Computed values

We ran r2SCAN+rVV10 on rescaled rev-vdW-DF2 geometries on inward hopping of S at the Ir (111) facet (from the most stable adsorbed state of S to its most stable absorbed state at depth ≤ 2.15 Å, at 1.7 atoms/nm²) (remark: not checked against measurements) and found that its overall barrier (without zero-point energy) is 4.39 eV.